First-principles data

DFT-r2SCAN predicts that Pd/Si site exchange in ErPd2Si (space group Pnma) (charge: 0) has an antisite pair formation energy (nearby sites) of 1.74 eV.
r²SCAN with HSE06 band edges gives ordered CaZr0.5Ti0.5SiO5 (space group P-1) (remark: only lower bounds) a p-type Fermi-level pinning energy relative to the valence band maximum of 1.71 eV and an n-type pinning energy below the conduction band minimum of 0.04 eV.
r²SCAN with HSE06 band edges gives a vacancy on the Zn sublattice in Zn2VN3 (space group Cmc21) (remark: further charges may be stable) a ZPL energy for electron capture by the +3 charge state of 1.46 eV, a reorganisation energy λ for electron capture by a centre of charge +3 of 0.31 eV, a mean phonon energy ħω for electron capture at q = +3 of 88 meV, a classical nonradiative multiphonon (NMP) barrier for electron capture in charge state +3 of 1.07 eV, a luminescence band maximum for radiative capture of an electron by the defect with charge +3 of 1.15 eV and a FWHM at room temperature of the luminescence from electron capture by a centre of charge +3 of 0.40 eV.
r²SCAN with HSE06 band edges predicts that P-site C in alpha-CdP2 (site 4a at 0.01 0.73 0.15) has a ZPL energy for electron capture by the 0 charge state of 1.54 eV, a reorganisation energy λ for electron capture by a centre of charge 0 of 0.21 eV, a mean phonon energy ħω for electron capture at q = 0 of 46 meV, a HR factor S, lower limit (e⁻ capture, charge state 0) of 4.6, a classical nonradiative multiphonon (NMP) barrier for electron capture in charge state 0 of 2.06 eV and a luminescence band maximum for radiative capture of an electron by the defect with charge 0 of 1.33 eV.
r²SCAN with HSE06 band edges gives O-site N in orthorhombic LaTaO4 (site 4a at 0 0.47 0.39) (remark: The perfect crystal gains by a distortion that a defect or a carrier set off in another calculation, so it is probably unstable at 0 K, and these numbers are for the undistorted form) a (3+/2+) defect level above the top of the valence band of 1.23 eV and a (3+/2+) defect level below the bottom of the conduction band of 3.68 eV.
r²SCAN with HSE06 band edges gives a vacancy on the Sn sublattice in ordered CdSn0.5Si0.5P2 (space group I-4) (remark: further charges may be stable) a ZPL energy for electron capture by the +1 charge state of 1.18 eV, a reorganisation energy λ for electron capture by a centre of charge +1 of 0.57 eV, a mean phonon energy ħω for electron capture at q = +1 of 23 meV, a classical nonradiative multiphonon (NMP) barrier for electron capture in charge state +1 of 0.16 eV, a luminescence band maximum for radiative capture of an electron by the defect with charge +1 of 0.61 eV and a FWHM at room temperature of the luminescence from electron capture by a centre of charge +1 of 0.42 eV.
r²SCAN on a learned potential's paths gives interstitial Ru (Ru_{i}) diffusion in WRu3 (space group P-6m2) (path: the easiest that leads in all three directions) a migration energy for three-dimensional diffusion of 3.80 eV.
r²SCAN+rVV10 gives a statistically disordered mixed crystal of Bi2Te2Se0.267S0.733 (space group R-3m) a formation enthalpy of -0.34 eV/atom.
DFT-HSE06 predicts that the complex formed by a vacancy on the Si sublattice and Si-site C in zinc-blende Si0.5Ge0.5 (an ordered alloy) (remark: C_Si–v_Si can rearrange into a lower defect; C_Si(0) can rearrange into a lower defect) has a binding energy (Fermi level at the valence band maximum, isolated defects minus complex) of 0.14 eV and a binding energy (Fermi level in the middle of the gap, isolated defects minus complex) of 0.08 eV.
DFT-r2SCAN predicts that a neutral O vacancy in Sr2ScGaO5 (space group Ima2) (site 8c at 0.14 0.07 0.47, O-rich) has a formation energy of 4.58 eV.
DFT-HSE06 gives a (001)-oriented Ba2CrO4 surface (space group Pnma) (terminated by Ba over 2 O, from the bulk band edges) an IP of 3.35 eV.
DFT-r2SCAN predicts that the (100) surface of MgRh3Al2 (space group P4/mmm) (ending in half a plane of MgAl2 over 3 Rh) has an out-of-plane displacement of outer magnesium atoms (positive away from the slab centre) of 0.06 angstrom and an out-of-plane displacement of outer aluminum atoms (positive away from the slab centre) of -0.25 angstrom.
DFT-HSE06 predicts that an oxygen–hafnium divacancy in baddeleyite-type HfO2 (remark: v_Hf–v_O(-4) may not be converged; v_Hf(-4) may not be converged) has a binding energy (Fermi level at the conduction band minimum, isolated defects minus complex) of -0.10 eV.
DFT-r2SCAN gives a (10-10)-oriented Mg3Au surface (space group P63/mmc) (terminated by a half-occupied layer of Mg over Mg2Au) a surface energy of 0.94 J/m².
DFT-r2SCAN gives a (100)-oriented A15 Mo3Si surface (space group Pm-3n) (terminated by a half-occupied layer of Mo over Mo2Si) a surface energy of 2.78 J/m².
PBE0 predicts that W on Hf's site next to a vacancy of Hf in HfZrO4 (space group Pc) (an ordered alloy) (remark: the host may rearrange around W_Hf–v_Hf(+1); W_Hf–v_Hf can rearrange into a lower defect; a level of W_Hf–v_Hf may be missing) has a (+/2-) defect level above the top of the valence band of 2.02 eV.